First-principles data

When the (112̄0) ZrBeSi surface in #194 (7.4 Å film) is calculated with PBEsol, the ⟨d_NN⟩ is 2.355 Å, the film thickness t from the outermost nuclear positions is 5.788 Å and the minimum interatomic distance is 2.142 Å.
We ran LDA on the (112̄0) PdTeSe surface in #156 (9.8 Å film) (remark: doubtful: it includes the strain energy of another functional's geometry) and found that its surface formation energy is 0.8 J/m².
We ran LDA (VWN) on aluminum at the mercury position in PrHg₂Cd in #225 (12.5% Al) (remark: not the ground state) and found that its density of states within about 0.4 eV of the Fermi energy is 2.219 states/eV per atom, its spin polarisation near the Fermi level is 81.35 %, its total spin moment m_s of the cell is 9.156 μB and its maximum site-projected spin moment is 2.139 μB.
When Co substituting for Ni in O1-NiO2 in P-3m1 (under -0.5% of biaxial strain in the (0001) plane, 1 in 9) is calculated with PBE+D3(BJ), the total spin moment m_s of the cell is 0.999 μB and the maximum site-projected spin moment is 0.681 μB.
We ran PBE on a film with its surfaces parallel to the (111) planes of Mo (molybdenum) (about 13 Å thick, with Au for the outermost Mo) and found that its density of states within about 0.2 eV of the Fermi energy is 0.712 states/eV per atom.
When the (010) In₃P₂Sb surface in #44 (12.9 Å film) is calculated with HSE06, the ionization energy is 5.0 eV.
When a neutral Li vacancy in NaLiAsPN4 in I-4 (32-atom cell) is calculated with PBEsol, the mean outward relaxation of the nearest neighbours around the defect is 0.081 Å and the maximum displacement of a host atom from its unrelaxed position is 0.088 Å.
When a neutral Pt vacancy in Pt in Fm-3m (27-atom cell, from the pure elements) is calculated with GFN1-xTB (tight binding), the defect formation enthalpy ΔH_f is -0.3 eV. In the lab, Pt (fcc, Fm-3m) shows a vacancy formation energy of 1.51 eV (monovacancy, quenching).
We ran LDA on Pt substituting for Pd in PdNiSi in P-62m (16.7% Pt) and found that its unit cell dimension a is 6.032 Å, its unit cell dimension c is 3.431 Å, its average distance from the dopant site to its 11 nearest neighbors is 2.616 Å and its ΔV_atom/V_atom is 0.282 %.
When niobium at the titanium position (site 7 of 7) in ordered Hf₀.₁₂₅Ti₀.₈₇₅Si in #6 (1 in 14) is calculated with PBE, the density of states within about 0.4 eV of the Fermi energy is 0.411 states/eV per atom.
When the (112̄0) ordered MgS₀.₅Se₀.₂₅Te₀.₂₅ surface in #156 (4.2 Å film) is calculated with PBEsol, the theoretical band-gap energy is 3.1 eV.
When CaMgF₄ in #123 is calculated with HSE06@PBE, the theoretical band-gap energy is 8.6 eV.